Computed values

LDA predicts that an R-type H-MoTe₂ homobilayer undergoing interlayer translation from AbA BcB to AbA CaC registry (biaxial strain of -2%, stacking sequence read from the bottom up, capital letters denote anions) (remark: not checked against measurements) has a formation energy of a shear domain wall within the FK model of 1.073 eV/nm, an energy per unit length of a tensile strain soliton (FK model) of 1.693 eV/nm and a Frenkel–Kontorova soliton width for a tensile wall of 5.44 nm.
r²SCAN+rVV10 predicts that AlN in the NaCl (B1) structure containing 12.5% magnesium and 4.17% molybdenum on the metal sites (no applied stress, one SQS realization with cell contents Al₄₀Mg₆Mo₂N₄₈) has an effective coordination number (ECN) of Al of 5.9, a mean bond distance of Al to its bonded neighbours of 2.027 Å, an effective coordination number (ECN) of Mg of 5.9, a mean bond distance of Mg to its bonded neighbours of 2.114 Å, an effective coordination number (ECN) of Mo of 5.5 and a mean bond distance of Mo to its bonded neighbours of 1.993 Å.
PBEsol ΔSCF on r²SCAN+rVV10 geometries gives a Si atom (bonded to 2 H, and to 2 Ru and 2 Al of the surface) of intact adsorbed SiH3 on clean RuAl(110) (areal coverage of 1.00 per square nanometer) (remark: not checked against measurements; partly dissociated, with a bond stretched by over 18%; at best metastable, as a reacted form is lower) a XPS chemical shift of Si 2p3/2 vs. Si bonded to 4 H in SiH₄(g) (adsorbate-free surface work function added) of -2.78 eV.
ωB97M-V//ωB97X-D3(BJ) gives the gas-phase ion-pair formation e⁻ + SiMe2Br → SiMe2⁺ + Br⁻ + e⁻ (remark: not checked against measurements) a thermochemical reaction threshold ΔE(0 K) of 7.44 eV.